## Sn2Ra3Te6 [R-3c, #167]
HSE06 hybrid DFT results
net moment: 0.00 μB per atom

## ZnGa5HfN7 [P1]
r2SCAN meta-GGA results
net moment: 0.00 μB per atom